## lone Os ad-atom on Al(111)
r²SCAN+rVV10 results
distance to the nearest Al atom (at the easiest hop's saddle): 2.28 Å
height above the clean surface's outermost atom (at the easiest hop's saddle): 1.38 Å
magnitude of its Hirshfeld spin moment (at the easiest hop's saddle): 0.00 μB

## N diffusion into the stepped Ir(211) surface, adsorbed nitrogen at 5.5 atoms per nm² (4 per cell), only the most loosely bound atom below the surface, moving from its most favorable site at most 2.15 Å deep to the most favorable one between 2.15 and 4.3 Å deep
r²SCAN+rVV10 on rescaled rev-vdW-DF2 geometries results
remark: not checked against measurements
overall barrier (without zero-point energy): 2.63 eV

## Q³ α-cristobalite SiO₂(101) surface (4.9 SiOH nm⁻²), band of the O-H stretch of hydrogen-bonded OH bonded to Si (one mode per cell) at the reacting site before the step O-Hf(OMe)3* → O-HfH(OMe)2* + H2C=O (earlier: Hf(OMe)4 monomer binds at O-H and loses OMe as MeOH), cell area 1.6 nm²
PBEsol results
remark: not checked against measurements; rough, from few k-points
infrared intensity (per cell, summed over both in-plane directions): 1300 km/mol

## amorphous Si₂N₂O slab with 1.7 NH₂, 3.4 OH and 3.4 NH per square nanometre, after adsorbing 5.1 HCl per square nanometre, removal of one surface atom as H2O(g), 1.18 nm² surface cell
rev-vdW-DF2//r²SCAN+rVV10 results
remark: not checked against measurements; a rebuilt layer, which a real surface needn't reach; an upper bound; one patch of a glass that a learned potential made; the starting surface has a lower form
removal energy (at the easiest site found, with any ligands taken from the surface): 1.93 eV

## β-PbF₂ (111) surface, reaction Pb(OCH3)2* → Pb vacancy + Pb(OCH3)2(g) at a top Pb atom (originally bonded to 7 F), 1.35 nm² surface cell
r²SCAN+rVV10 results
remark: not checked against measurements; may include a rearrangement of the surface; the vacancy's form may be peculiar to r2SCAN+rVV10
desorption energy of the etch product: 2.66 eV

## amorphous In-Ga-Zn oxide (In:Ga:Zn = 1:4:1), O atom (bonded to 2 Ga and 1 Zn; 3.71 Å from the defect) at an O vacancy holding two H (charge +2; as one H on metal and a hydroxyl; the missing O was bonded to 1 In, 1 Ga and 1 Zn; nearest metals Ga at 2.0 Å, In at 2.2 Å, Zn at 2.2 Å, Ga at 3.2 Å and Ga at 3.8 Å)
HSE06 on r²SCAN geometries results
remark: such values missed their lab check; a learned potential made the glass
quadrupole coupling C_Q of ¹⁷O: 5.37 MHz

## gallium mononitride (GaN), Mg_Ga–Zn_Ga, charge 0, spin 1, about Cs symmetry, nucleus: Ga with 4 N at 1.91 to 1.96 Å, 3.88 Å from the atom with the most spin, mean of 2 alike
HSE06 results
remark: probably depends on the cell's size; the isotropic part lacks core polarization
principal ⁶⁹Ga hyperfine value (smallest in size): -19.7 MHz
principal ⁶⁹Ga hyperfine value (middle in size): -22.7 MHz
principal ⁶⁹Ga hyperfine value (largest in size): -23.1 MHz

## h-boron nitride in #194, N_B–Hᵢ, at the measured lattice, charge 0, spin 1/2, about Cs symmetry, nucleus: B with 3 N at 1.45 to 1.48 Å, 2.51 Å from the atom with the most spin, mean of 2 alike
HSE06 results
remark: in a test radical the isotropic part was over 25% off the all-electron value
isotropic ¹¹B hyperfine coupling a: 9.18 MHz
axial ¹¹B hyperfine coupling b (A∥ = a + 2b): 2.61 MHz